DFT results

Task: estimate the HSE06 on r2SCAN+rVV10 geometries result for single-layer α-In₂Se₃-structured Al₂SSe₂ with atomic planes Se/Al/S/Al/Se from the bottom up (relaxed from a polar starting structure with the fourfold-coordinated metal at the bottom and the sixfold-coordinated one on top) (remark: not checked against measurements).
Answer: out-of-plane polarization P_2D (positive upward) -18.58 pC/m and vacuum-to-vacuum electrostatic potential step (top minus bottom) -2.098 V

Task: estimate the HSE06 on r2SCAN+rVV10 geometries result for an α-In2Se3-type monolayer of Al2Se2Te (Se-Al-Se-Al-Te from the bottom) (relaxed from a polar start, fourfold metal below and sixfold above) (remark: not checked against measurements).
Answer: out-of-plane polarization P_2D (positive upward) -14.03 pC/m and vacuum-to-vacuum electrostatic potential step (top minus bottom) -1.585 V